The reaction Ge-S + HCl → Ge-Cl + H-S of one molecule with one Ge-S bond in GeS2 in the amorphous state (lowest found in a search over such bonds) was studied in PBE0-D3(BJ) on r²SCAN+rVV10 geometries (remark: barely checked against measurements; a learned potential made the glass; probably about 0.2 eV too low, to judge by coupled cluster on molecules; the molecule may have easier ways to react; the attacked bond doesn't fully break), where its E(TS) − E(free molecule) − E(empty glass) equals -0.09 eV.

Within PBE0-D3(BJ) on r²SCAN+rVV10 geometries, the reaction In-O + NH3 → In-NH2 + H-O of one molecule with one In-O bond in In2O3 in the amorphous state (at one 2.21 Å bond picked for a low transition state, with the attacked In bonded to 5 O, and the leaving O to 4 In at angles of 86°, 94° and 146° to the bond) (remark: barely checked against measurements; a learned potential made the glass; other bonds change too; probably about 0.2 eV too low, to judge by coupled cluster on molecules; the search is unsure in glasses with a metal; counted from a lower form of the glass) is found to have an E(TS) − E(free molecule) − E(empty glass) of 0.47 eV.

The reaction Si-CH3 + H2S → Si-SH + CH4 of one molecule with one Si-CH3 bond in carbon-doped oxide (SiCOH) with one CH3 for every three Si (amorphous Si30C10O55H30 model) (at one 1.84 Å bond picked for a low transition state, with the attacked Si bonded to 3 O and 1 C, and the leaving C to 3 H and 1 Si at angles of 109°, 111° and 112° to the bond) was studied in r²SCAN on r²SCAN+rVV10 geometries (remark: barely checked against measurements; the glass is a bond-switching model; probably about 0.2 eV too low, to judge by coupled cluster on molecules), where its E(TS) − E(free molecule) − E(empty glass) equals 2.24 eV and its reaction barrier measured from the molecule's most stable state beside the bond equals 2.45 eV.

The reaction B-O + HCl → B-Cl + H-O of one molecule with one B-O bond in borosilicate glass with four B to 15 Si (modelled as Si30B8O72) (lowest found in a search over such bonds) was studied in r²SCAN on r²SCAN+rVV10 geometries (remark: barely checked against measurements; the glass is a bond-switching model; probably about 0.2 eV too low, to judge by coupled cluster on molecules; the attacked bond doesn't fully break), where its E(TS) − E(free molecule) − E(empty glass) equals 0.67 eV.